Simulation summary

formula & symmetry & method & remark & E_form [eV/atom] \\
\hline
orthorhombic VHf2NbC4 & Pmmm & rSCAN & doubtful: it includes the strain energy of another functional's geometry & -0.8 \\
TiZr3SSe7 & P3m1 & r2SCAN+D3(BJ) & - & -1.5 \\